With PET-OMat-S (machine-learned potential), we obtain for CdB (R-3m) a volume of 14.0 Å^3/atom.